{"formula": "bare Al(111)", "case": "O atom (bonded to H and C, and to Al of the surface; donating an H bond to O) of intact adsorbed acetylacetone (enol), coverage 0.91 per nm²", "xc": "r²SCAN ΔSCF on r²SCAN+rVV10 geometries", "remark": "not checked against measurements", "core-level O 1s binding-energy shift (relative to O bonded to H and C in gaseous Hacac, after adding the adsorbate-free surface's work function) [eV]": -1.63, "initial-state part of the O 1s shift (relative to O bonded to H and C in gaseous Hacac, after adding the adsorbate-free surface's work function) [eV]": 0.99, "final-state (screening) part of the O 1s shift (relative to O bonded to H and C in gaseous Hacac, after adding the adsorbate-free surface's work function) [eV]": -2.62}
{"formula": "silanol-terminated SiO2(101) in the α-cristobalite structure, α_OH = 4.9 OH/nm² (single silanols only)", "case": "reaction O-Si(SiCl3)Cl2* + H → O-Si(SiCl3)Cl* + HCl (ligand's removal by a hydrogen atom; following O-H* + Si2Cl6 → O-Si(SiCl3)Cl2* + HCl; the grafted Si is bonded to one O of the surface; SiCl3 = trichlorosilyl), 1.63 nm² cell", "xc": "RPBE//r²SCAN+rVV10", "remark": "not checked against measurements", "activation barrier (from the adsorbed state) [eV]": 0.40, "transition-state energy (relative to the separated reactants) [eV]": 0.45, "reverse barrier (from the adsorbed products) [eV]": 0.61, "overall barrier (largest rise from any state to a later one, desorption included) [eV]": 0.45}
{"formula": "bimolecular gas-phase addition step Si2H6 + MoO2I2 → MoO(SiH3O)(SiH3)I2", "xc": "PBE0-D3(BJ)//ωB97X-D3(BJ)", "remark": "not checked against measurements", "activation enthalpy at 298 K (from separated reactants, singlet path) [kJ/mol]": 116.7}
{"formula": "the gas-phase reaction Al(CH3CH2CH2CH2)(CH3)2 → AlH(CH3)2 + CH3CH2CHCH2", "xc": "ωB97M-V//PBE0-D3(BJ)", "remark": "this method missed its lab check on main-group barriers", "activation enthalpy at 298 K (one step) [kJ/mol]": 120.1}
{"formula": "a-In–Ga–Zn–O with cation ratio In:Ga:Zn = 2:1:1", "case": "Zn atom (bonded to 4 O; 3.16 Å from the defect) at an O vacancy (charge +2; the missing O was bonded to 2 In and 1 Zn; nearest metals In at 2.2 Å, Zn at 2.4 Å, In at 2.4 Å, In at 3.1 Å and Zn at 3.2 Å)", "xc": "r²SCAN", "remark": "not checked against measurements; a learned potential made the glass; without the cell's charged background, about 0.2 eV higher per unit of positive charge; with the core hole its sign may differ", "initial-state Zn 1s binding-energy shift (relative to its element's mean in the defect-free film) [eV]": 0.52, "initial-state Zn 1s binding-energy shift (relative to the same atom without the defect) [eV]": 0.00}
{"formula": "cubic carbon (C)", "sg": "Fd-3m, No. 227", "case": "tellurium at a substitutional site (Te_C), charge +2, no free-carrier scattering, 1e20 defects/cm³, 300 K, relaxation-time approximation", "xc": "HSE06 (partly with r²SCAN force constants) + T-matrix and Boltzmann transport", "remark": "the same calculation in r2SCAN missed its lab check on dopants that give free carriers; from a small supercell, whose images affect the defect strongly", "phonon frequency (below which 50% of the heat is carried) [THz]": 13, "phonon mean free path (below which 50% of the heat is carried) [nm]": 120}
{"formula": "bare p(2x2) Si(100) slab with buckled Si–Si dimers", "case": "band of the Hf-N stretch of N bonded to two C and Hf (mixed with the rock of CH3 bonded to C; skeletal bend at N bonded to two C and Hf; 2 modes per cell) at the reacting site after the step Hf(NEtMe)4 → Hf(NEtMe)3* + NEtMe*, 1.2 nm² cell", "xc": "r²SCAN+rVV10", "remark": "the product may have lower forms", "harmonic wavenumber (intensity-weighted mean) [cm-1]": 581, "harmonic wavenumber with D in place of H [cm-1]": 505}
{"formula": "migration of one CH3CH(CH2)CH3 group from surface-bound Al(CH3CH(CH2)CH3)3Cl to surface-bound TiCl3 to produce Al(CH3CH(CH2)CH3)2Cl* and Ti(CH3CH(CH2)CH3)Cl3* on the Al-terminated Al3Ti(110) slab", "xc": "rev-vdW-DF2", "remark": "this method missed its lab check; only an estimate, as no saddle converged", "activation barrier from the separately adsorbed reactants [eV]": 0.68}
{"formula": "BaAl2Si2", "sg": "I4/mmm", "case": "r2SCAN structure", "xc": "LAK", "product ρλ of resistivity and mean free path (constant mean free path, along a) [×10⁻¹⁶ Ω m²]": 42.8, "product ρλ of resistivity and mean free path (constant mean free path, along c) [×10⁻¹⁶ Ω m²]": 50.0, "product ρλ of resistivity and mean free path (constant mean free path, from the conductivity's mean over directions) [×10⁻¹⁶ Ω m²]": 45.0}
{"formula": "two-layer vdW heterostructure stacked AbA CbC with MoSe2 beneath MoSSe (Se-Mo-S from the bottom)", "case": "sites lettered from the bottom, anions in capitals, strained to a common lattice", "xc": "LDA", "remark": "not checked against measurements", "energy relative to AbA BaB stacking [meV per unit cell]": 38.01, "interlayer spacing between the facing atomic planes [Å]": 3.243, "electrostatic potential step (vacuum above minus below) [mV]": -704.6, "interlayer shear mode of rigid layers [cm-1]": 11.0, "interlayer breathing mode of rigid layers [cm-1]": 25.7}
{"formula": "SiN(C(CH3)(NCH3))(CH3)* on Ru(10-11)", "xc": "optB88-vdW//rev-vdW-DF2", "remark": "the same calculation in rev-vdW-DF2 missed its lab check; some starts fell apart, so it may be short-lived", "formation energy (against CH4(g), NH3(g), SiH4(g) and H2(g)) [eV]": 0.46}
{"formula": "OH- and NH-terminated β-Si3N4(0001) (6.0 OH/nm², 6.0 NH/nm²)", "case": "reaction O-[C4H12NSi]* + HfCl4 → O-HfCl3* + [C4H12NSi]Cl at a full inhibitor layer of bis(dimethylamino)dimethylsilane (bound by SiMe2(NMe2)2 + H* → SiC4H12N* + C2H7N; 2.0 per nm²), 1.50 nm² cell", "xc": "optB88-vdW//r²SCAN+rVV10", "remark": "not checked against measurements; the slab has a lower form", "transition-state energy (relative to the separated reactants) [eV]": 1.51, "activation barrier (from the adsorbed state) [eV]": 2.38, "reaction energy (from the separated reactants to the adsorbed products) [eV]": 0.02, "reaction energy (from the separated reactants to the separated products) [eV]": 0.36}
{"formula": "aqueous equilibrium [GaF4(H2O)2]⁻ + F⁻ ⇌ [GaF5]²⁻ + 2 H2O", "xc": "LC-ωPBE-D3(BJ)/SMD//B3LYP-D4 with no outer waters", "remark": "the same calculation in ωB97M-V/SMD missed its lab check; the method's mean absolute error on like measurements is 8.8 log units", "log10 of the binding constant at 25 °C": 13.0}
{"formula": "Ir_Si in NiSi(111) (Ni/Si-terminated, site depth 4.9 Å)", "case": "axes b < a < c", "xc": "r²SCAN+rVV10 on rescaled rev-vdW-DF2 geometries", "remark": "the same calculation in rev-vdW-DF2 missed its lab check on pure metals", "substitution energy (Ir taken from solid Ir, Si returned to solid Si) [eV]": 2.17}
{"formula": "the reaction SiHCH3* → SiCH3* + H* on Si-terminated C49-TiSi2(021) (axes a < c < b)", "xc": "harmonic transition-state theory on optB88-vdW//rev-vdW-DF2", "remark": "the same calculation in rev-vdW-DF2 missed its lab check on barriers", "log10 of the forward rate constant in s⁻¹ (200 °C)": 10.7, "log10 of the forward rate constant in s⁻¹ (300 °C)": 11.3, "log10 of the forward rate constant in s⁻¹ (400 °C)": 11.6, "log10 of the backward rate constant in s⁻¹ (300 °C, per site at unit coverages)": 7.6}
{"formula": "Sr + Re system (two neutral atoms in free space)", "case": "lowest electronic state found, relative to the separate atoms", "xc": "scalar-relativistic ωB97M-V", "remark": "not checked against measurements", "interaction energy (0.35 Å apart) [eV]": 9645.7, "interaction energy (0.4 Å apart) [eV]": 6628.2, "interaction energy (0.45 Å apart) [eV]": 4667.3, "interaction energy (0.5 Å apart) [eV]": 3312.3, "interaction energy (0.6 Å apart) [eV]": 1742.1, "interaction energy (0.7 Å apart) [eV]": 994.6}